Computed values

| compound | space group | system | method | result | experimental value |
|---|---|---|---|---|---|
| ZrSnO3 | R-3, rhombohedral | - | r²SCAN+rVV10 | mean atomic volume 17.2 Å³ per atom | - |
| AgCu2AsS4 | Pmn21 | - | DFT-r2SCAN | modulus of rigidity (G) 27 GPa; elastic modulus 71 GPa | - |
| TiNbSn2 | P2/m, monoclinic | - | DFT-r2SCAN | calculated band gap 0.00 eV | - |
| Bi6IrO12 | R-3, rhombohedral | - | DFT-r2SCAN | bulk modulus K 128 GPa | - |
| LaCu3O2(CO3) | P-1, triclinic | - | r²SCAN+rVV10 | mean atomic volume 12.4 Å³ per atom | - |
| TiFeZn2 | F-43m, cubic | - | DFT-r2SCAN | net magnetization 0.35 μB per atom | - |
| MgTiTeO6 | P312, trigonal | - | r²SCAN+U | bulk modulus K 130 GPa | - |
| Cu2O3 | Fdd2, orthorhombic | - | DFT-r2SCAN | calculated minimum direct energy gap 0.42 eV | - |
| ZnGaAlAs2S | P3m1 | - | DFT-r2SCAN | mean atomic volume 21.9 Å³ per atom | - |
| C15 HfFe2 | Fd-3m | - | DFT-r2SCAN | calculated density 11.09 g/cm^3; E_hull (compound itself excluded from the hull) -111 meV atom⁻¹; cohesive energy per atom 5.49 eV/atom; N(EF) 0.47 per eV per atom | - |
| Sc2NiPt2Si2 | Pbam, orthorhombic | - | DFT-r2SCAN | mean atomic volume 15.2 Å³ per atom | - |
| Ca2GaPN4 | I-4, tetragonal | - | DFT-r2SCAN | bulk modulus K 135 GPa | - |
| Gd4O5 | Iba2, orthorhombic | - | DFT-r2SCAN | E_f -3.40 eV/atom | - |
| VRhGe | Pnma, orthorhombic | (2 0 1) face | DFT-r2SCAN | surface energy σ 1.95 J/m2 | - |
| NiPd6In | Fm-3m | - | DFT-r2SCAN | modulus of rigidity (G) 47 GPa; elastic modulus 129 GPa | - |
| Fe6PdCuAl8 | P4/mmm, tetragonal | - | DFT-r2SCAN | E_f -0.30 eV/atom | - |
| Sr2Os2O7 | Fd-3m, cubic | - | DFT-r2SCAN | calculated density 7.73 g/cm^3; E_hull (compound itself excluded from the hull) 57 meV atom⁻¹; cohesive energy per atom 5.54 eV/atom | - |
| chalcopyrite ZnSnP2 | - | - | r²SCAN+rVV10 | net magnetization 0.00 μB per atom | - |
| Ga2MoO6 | Pbcn, orthorhombic | - | DFT-r2SCAN | calculated minimum direct energy gap 2.80 eV | - |
| AuHfTiO5 | Pmmn | - | r²SCAN+U | largest atomic magnetic moment 0.41 μ_B; magnetic polarization J 0.00 T; ferromagnetic stabilization energy relative to the lowest competing magnetic order -57 meV per magnetic atom | - |
| Sb2Te3 | Pnma | - | r²SCAN+rVV10 | bulk modulus K 24 GPa | Sb2Te3 (R-3m): bulk modulus = 44.8 GPa (single crystal) |
| Ru3Pd | Pm-3m, cubic | - | DFT-r2SCAN | mean atomic volume 13.8 Å³ per atom | - |
| LaYCo2Ru2 | Imm2 | - | DFT-PBEsol | mean atomic volume 16.5 Å³ per atom | - |
| Cu3MoO6 | P-1, triclinic | - | DFT-r2SCAN | calculated density 4.96 g/cm^3; E_hull (compound itself excluded from the hull) 33 meV atom⁻¹; cohesive energy per atom 4.70 eV/atom | - |